Calculations on the band of the Si-O stretch of O bonded to Hf and Si (mixed with the Hf-O stretch of O bonded to Hf and Si; one mode per cell) at the reacting site before the step Hf-O-H* + ZrCl4 → Hf-O-ZrCl3* + HCl (earlier: HfCl4 binds at O-H and loses Cl as HCl, then H2O replaces the grafted group's Cl with OH, releasing HCl (three times)) on α-cristobalite SiO2(101) with 4.9 single silanols per nm² (1.6 nm² cell) with PBEsol (remark: not checked against measurements) yield an infrared intensity (per cell, field normal to the surface) of 250 km/mol.